DFT results

Compound, Space group, Case, Method, Remark, Result
H-covered GaN(000-1), -, "neutral S atom on N's site, H on three top atoms in four, 1.05 nm² cell", r2SCAN+rVV10, the polar slab has an unscreened field, Bader charge of the S atom in the third atomic layer -1.07 e
ordered Mg0.75Cd0.25Te, "P-43m, cubic", "Te-site S (S_Te), ordered alloy", r2SCAN+rVV10, -, sulfur Bader net charge at a total defect charge of 0 -1.52 e